First-principles data

When wurtzite GaN with Zn on 4.17% of the cation sites and Nb on 2.08% of the cation sites (stress-free, one quasi-random Ga45Zn2NbN48 cell) is calculated with r²SCAN (remark: not checked against measurements), the k<sub>t</sub>^2 is 1.5 %.
We ran r²SCAN+rVV10 on magnesium- and titanium-codoped wurtzite AlN, with 8.33% and 8.33% of cation sites occupied, respectively ((0001) film at +2% biaxial strain, one quasi-random Al40Mg4Ti4N48 cell) (remark: this method missed its lab check) and found that its k<sub>t</sub>^2 is 17.7 %.
We ran LDA on magnesium- and silicon-codoped wurtzite GaN, with 12.5% and 12.5% of cation sites occupied, respectively (stress-free, one quasi-random Ga36Mg6Si6N48 cell) (remark: not checked against measurements) and found that its k<sub>t</sub>^2 is 2.4 %.
We ran r²SCAN on magnesium- and silicon-codoped wurtzite GaN, with 25% and 25% of cation sites occupied, respectively (stress-free, one quasi-random Ga24Mg12Si12N48 cell) (remark: not checked against measurements) and found that its k<sub>t</sub>^2 is 3.3 %.
When Ga-substituted wurtzite Al<sub>0.75</sub>Sc<sub>0.25</sub>N (16.7% cation-site substitution) ((0001) film at -1% biaxial strain, one quasi-random Al28Sc12Ga8N48 cell) is calculated with PBEsol (remark: the same calculation in r2SCAN+rVV10 missed its lab check), the k<sub>t</sub>^2 is 10.0 %.
When sodium- and boron-codoped wurtzite ZnO, with 4.17% and 4.17% of cation sites occupied, respectively (stress-free, one quasi-random Zn44Na2B2O48 cell) is calculated with HSE06 (remark: not checked against measurements), the k<sub>t</sub>^2 is 6.4 %.
When magnesium- and zirconium-codoped wurtzite Al<sub>0.75</sub>Sc<sub>0.25</sub>N, with 2.08% and 2.08% of cation sites occupied, respectively (stress-free, one quasi-random Al34Sc12ZrMgN48 cell) is calculated with HSE06 (remark: the same calculation in r2SCAN+rVV10 missed its lab check), the k<sub>t</sub>^2 is 16.8 %.
We ran r²SCAN+rVV10 on Sc-substituted wurtzite GaN (25% cation-site substitution) ((0001) film at +3% biaxial strain, one quasi-random Ga36Sc12N48 cell) (remark: not checked against measurements) and found that its k<sub>t</sub>^2 is 17.3 %.
We ran LDA on magnesium- and zirconium-codoped wurtzite AlN, with 8.33% and 8.33% of cation sites occupied, respectively ((0001) film at 0% biaxial strain, one quasi-random Al40Mg4Zr4N48 cell) (remark: the same calculation in r2SCAN+rVV10 missed its lab check) and found that its k<sub>t</sub>^2 is 12.9 %.
We ran r²SCAN on Sc-substituted wurtzite AlN (16.7% cation-site substitution) ((0001) film at -2% biaxial strain, one quasi-random Al40Sc8N48 cell) (remark: the same calculation in r2SCAN+rVV10 missed its lab check) and found that its k<sub>t</sub>^2 is 6.0 %.
We ran HSE06 on Er-substituted wurtzite GaN (4.17% cation-site substitution) (stress-free, one quasi-random Ga46Er2N48 cell) (remark: not checked against measurements) and found that its k<sub>t</sub>^2 is 2.2 %.
We ran HSE06 on In-substituted wurtzite Al<sub>0.75</sub>Sc<sub>0.25</sub>N (2.08% cation-site substitution) (stress-free, one quasi-random Al35Sc12InN48 cell) (remark: the same calculation in r2SCAN+rVV10 missed its lab check) and found that its k<sub>t</sub>^2 is 15.3 %.
We ran r²SCAN on boron- and yttrium-codoped wurtzite AlN, with 12.5% and 12.5% of cation sites occupied, respectively (stress-free, one quasi-random Al36B6Y6N48 cell) (remark: the same calculation in r2SCAN+rVV10 missed its lab check) and found that its k<sub>t</sub>^2 is 8.6 %.
We ran r²SCAN+rVV10 on calcium- and silicon-codoped wurtzite AlN, with 8.33% and 8.33% of cation sites occupied, respectively ((0001) film at +2% biaxial strain, one quasi-random Al40Ca4Si4N48 cell) (remark: this method missed its lab check) and found that its k<sub>t</sub>^2 is 12.3 %.
We ran PBEsol on wurtzite Al0.75Sc0.25N with La on 8.33% of the cation sites ((0001) film at 0% biaxial strain, one quasi-random Al32Sc12La4N48 cell) (remark: the same calculation in r2SCAN+rVV10 missed its lab check) and found that its k<sub>t</sub>^2 is 16.8 %.
We ran PBEsol on magnesium- and titanium-codoped wurtzite AlN, with 4.17% and 4.17% of cation sites occupied, respectively (stress-free, one quasi-random Al44Mg2Ti2N48 cell) (remark: the same calculation in r2SCAN+rVV10 missed its lab check) and found that its k<sub>t</sub>^2 is 8.7 %.
When magnesium- and hafnium-codoped wurtzite AlN, with 8.33% and 8.33% of cation sites occupied, respectively ((0001) film at 0% biaxial strain, one quasi-random Al40Mg4Hf4N48 cell) is calculated with LDA (remark: the same calculation in r2SCAN+rVV10 missed its lab check), the k<sub>t</sub>^2 is 12.9 %.
We ran r²SCAN on wurtzite Al0.75Sc0.25N with Y on 2.08% of the cation sites (stress-free, one quasi-random Al35Sc12YN48 cell) (remark: the same calculation in r2SCAN+rVV10 missed its lab check) and found that its k<sub>t</sub>^2 is 14.8 %.
We ran r²SCAN+rVV10 on magnesium- and hafnium-codoped wurtzite AlN, with 8.33% and 8.33% of cation sites occupied, respectively (stress-free, one quasi-random Al40Mg4Hf4N48 cell) (remark: this method missed its lab check) and found that its k<sub>t</sub>^2 is 11.1 %.
When Sc-substituted wurtzite AlN (8.33% cation-site substitution) ((0001) film at +1% biaxial strain, one quasi-random Al44Sc4N48 cell) is calculated with r²SCAN+rVV10 (remark: this method missed its lab check), the k<sub>t</sub>^2 is 12.5 %.
We ran r²SCAN+rVV10 on sodium- and gallium-codoped wurtzite ZnO, with 8.33% and 8.33% of cation sites occupied, respectively (stress-free, one quasi-random Zn40Na4Ga4O48 cell) (remark: not checked against measurements) and found that its k<sub>t</sub>^2 is 10.3 %.
We ran r²SCAN on Y-substituted wurtzite Al<sub>0.75</sub>Sc<sub>0.25</sub>N (16.7% cation-site substitution) ((0001) film at 0% biaxial strain, one quasi-random Al28Sc12Y8N48 cell) (remark: the same calculation in r2SCAN+rVV10 missed its lab check) and found that its k<sub>t</sub>^2 is 19.5 %.
We ran HSE06 on wurtzite Al0.83Sc0.17N with Gd on 4.17% of the cation sites (stress-free, one quasi-random Al38Sc8Gd2N48 cell) (remark: the same calculation in r2SCAN+rVV10 missed its lab check) and found that its k<sub>t</sub>^2 is 12.1 %.
When magnesium- and tantalum-codoped wurtzite AlN, with 4.17% and 2.08% of cation sites occupied, respectively (stress-free, one quasi-random Al45Mg2TaN48 cell) is calculated with HSE06 (remark: the same calculation in r2SCAN+rVV10 missed its lab check), the k<sub>t</sub>^2 is 8.3 %.
When wurtzite AlN with Y on 8.33% of the cation sites ((0001) film at -1% biaxial strain, one quasi-random Al44Y4N48 cell) is calculated with PBEsol (remark: the same calculation in r2SCAN+rVV10 missed its lab check), the k<sub>t</sub>^2 is 7.7 %.
When Lu-substituted wurtzite Al<sub>0.83</sub>Sc<sub>0.17</sub>N (2.08% cation-site substitution) (stress-free, one quasi-random Al39Sc8LuN48 cell) is calculated with r²SCAN+rVV10 (remark: this method missed its lab check), the k<sub>t</sub>^2 is 12.3 %.
We ran PBEsol on Gd-substituted wurtzite GaN (16.7% cation-site substitution) ((0001) film at +3% biaxial strain, one quasi-random Ga40Gd8N48 cell) (remark: not checked against measurements) and found that its k<sub>t</sub>^2 is 9.3 %.
We ran PBEsol on calcium- and germanium-codoped wurtzite GaN, with 16.7% and 16.7% of cation sites occupied, respectively (stress-free, one quasi-random Ga32Ca8Ge8N48 cell) (remark: not checked against measurements) and found that its k<sub>t</sub>^2 is 2.4 %.
When magnesium- and hafnium-codoped wurtzite Al<sub>0.67</sub>Sc<sub>0.33</sub>N, with 8.33% and 8.33% of cation sites occupied, respectively (stress-free, one quasi-random Al24Sc16Hf4Mg4N48 cell) is calculated with r²SCAN+rVV10 (remark: this method missed its lab check), the k<sub>t</sub>^2 is 37.6 %.
When magnesium- and tin-codoped wurtzite GaN, with 25% and 25% of cation sites occupied, respectively (stress-free, one quasi-random Ga24Mg12Sn12N48 cell) is calculated with r²SCAN+rVV10 (remark: not checked against measurements), the k<sub>t</sub>^2 is 4.8 %.
We ran HSE06 on wurtzite-structure AlN with an overall cation-site La fraction of 8.33% and the dopants placed only in every other basal plane (stress-free, Al44La4N48 cell) (remark: the same calculation in r2SCAN+rVV10 missed its lab check) and found that its k<sub>t</sub>^2 is 4.8 %.
We ran LDA on wurtzite AlN with Zn on 16.7% of the cation sites and Si on 16.7% of the cation sites ((0001) film at -3% biaxial strain, one quasi-random Al32Zn8Si8N48 cell) (remark: the same calculation in r2SCAN+rVV10 missed its lab check) and found that its k<sub>t</sub>^2 is 1.9 %.